aqueous cleavage of the Si-O bond of Si(OH)3-OSO2OH (a cluster model of SiO2 in sulfuric acid) by water (helped by H3PO4), 3 further explicit waters, etchant at 1 mol/L, associative path; r2SCAN-D4/SMD//B3LYP-D4 (remark: this method missed its lab check; the change with temperature is unreliable); log10 of the Eyring rate per bond in s⁻¹ (80 °C, 1 mol/L of etchant) 6.5; log10 of the Eyring rate per bond in s⁻¹ (160 °C, 1 mol/L of etchant) 7.6
cleavage of the Al–O bond by H2SO4 in water for the Al(OH)2(H2O)-OAl(OH)2(H2O) cluster model of Al2O3, 3 further explicit waters, etchant at 1 mol/L, its parts already together, a path on which the metal first binds the new group; PBE0-D3(BJ)/SMD//B3LYP-D4 (remark: this method missed its lab check; the change with temperature is unreliable; the metal has fewer neighbors than in many solids, so may react far more easily than its film; the metal may hold too few waters; ωB97M-V's barriers on metals are below measured ones; forms with a further bridge, which can be much lower, were left out); log10 of the Eyring rate per bond in s⁻¹ (80 °C, 1 mol/L of preassociated etchant) 3.5; log10 of the Eyring rate per bond in s⁻¹ (160 °C, 1 mol/L of preassociated etchant) 4.9
Ga–N scission by 2 HF(aq) in the Ga(OH)2(H2O)-NHGa(OH)2(H2O) cluster representing GaN, 3 further explicit waters, etchant at 1 mol/L, its parts already together, a path on which the metal first binds the new group; r2SCAN-D4/SMD//B3LYP-D4 (remark: this method missed its lab check; the change with temperature is unreliable; rough, as its top isn't a saddle; the metal has fewer neighbors than in many solids, so may react far more easily than its film; the metal may hold too few waters; ωB97M-V's barriers on metals are below measured ones; forms with a further bridge, which can be much lower, were left out); log10 of the Eyring rate per bond in s⁻¹ (80 °C, 1 mol/L of preassociated etchant) 2.8
the aqueous cleavage of the Hf-O bond of Hf(OH)3-OHf(OH)3 (a cluster model of HfO2) by NH2OH (by its O), 3 further explicit waters, etchant at 1 mol/L, a path on which the metal first binds the new group; PBE0-D3(BJ)/SMD//B3LYP-D4 (remark: this method missed its lab check; the change with temperature is unreliable; the metal has fewer neighbors than in many solids, so may react far more easily than its film; the metal may hold too few waters; ωB97M-V's barriers on metals are below measured ones; forms with a further bridge, which can be much lower, were left out); log10 of the Eyring rate per bond in s⁻¹ (80 °C, 1 mol/L of etchant) 4.0
the aqueous oxidation of the Ge-Si bond of Ge(SiH3)(OH)2-SiH3 (a cluster model of SiGe) by HO2⁻, 6 further explicit waters, etchant at 1 mol/L, multistep oxidation; PBE0-D3(BJ)/SMD//B3LYP-D4 (remark: this method missed its lab check; the change with temperature is unreliable; ωB97M-V's barriers for Ge and SiGe are far above those from measured etch rates); log10 of the Eyring rate per bond in s⁻¹ (80 °C, 1 mol/L of etchant) 8.2
aqueous cleavage of the Sn-O bond of Sn(CH3)(OH)2-OSn(OH)2CH3 (a cluster model of a tin-oxo resist) by oxalic acid, 3 further explicit waters, etchant at 1 mol/L, a path on which the metal first binds the new group; ωB97M-V/C-PCM//B3LYP-D4 (remark: this method missed its lab check; the change with temperature is unreliable; the metal has fewer neighbors than in many solids, so may react far more easily than its film; the metal may hold too few waters; ωB97M-V's barriers on metals are below measured ones; forms with a further bridge, which can be much lower, were left out); log10 of the Eyring rate per bond in s⁻¹ (80 °C, 1 mol/L of etchant) 7.6
hydrolysis of the Si-Si bond in Si(OH)F2-SiH3 (a cluster model of silicon) in aqueous solution, 3 further explicit waters, in pure water, associative path; DLPNO-CCSD(T)/CBS//B3LYP-D4 plus ωB97M-V/SMD solvation (remark: this method missed its lab check; the change with temperature is unreliable); log10 of the Eyring rate per bond in s⁻¹ (80 °C, in pure water) -4.4; log10 of the Eyring rate per bond in s⁻¹ (160 °C, in pure water) -2.8
the aqueous cleavage of the Si-O bond of SiF3-OB(OH)3⁻ (a cluster model of borosilicate glass) by acid hydrolysis with H3O⁺, 3 further explicit waters, etchant at 1 mol/L, associative path; LC-ωPBE-D3(BJ)/SMD//B3LYP-D4 (remark: this method missed its lab check; the change with temperature is unreliable); log10 of the Eyring rate per bond in s⁻¹ (80 °C, 1 mol/L of etchant) 7.9; log10 of the Eyring rate per bond in s⁻¹ (160 °C, 1 mol/L of etchant) 6.8